DFT results

| Crystal | Symmetry | System | Theory | Remark | Formation energy from the elements [eV per atom] |
|---|---|---|---|---|---|
| SnMg2GeO6 | R3, #146 | - | GGA-PBE | - | -2.05 |
| CsPb4As3 | P4/mmm | - | r²SCAN | - | -0.15 |
| HfSeTe | - | sheet | PW91 | - | -0.95 |
| Mo2NbGeSi5 | Cm, #8 | - | DFT-LDA | doubtful: it includes the strain energy of another functional's geometry | -0.50 |